With SCAN+rVV10, we obtain for Ag5Al4 in I4/mmm, no. 139 (remark: doubtful: it includes the strain energy of another functional's geometry) a total-energy difference E − E_P-1 of 24.61 meV per atom.